{"compound": "HfZrTa₂Ge₂", "space_group": "I4mm, no. 107", "method": "DFT-HSE06", "bulk modulus [GPa]": 166}